Simulation summary

Crystal, Symmetry, System, Functional, Total magnetic moment per atom [Bohr magnetons per atom]
BaCuCoF6, C2, "(100) surface, 5.6 Å film", HISS, 0.44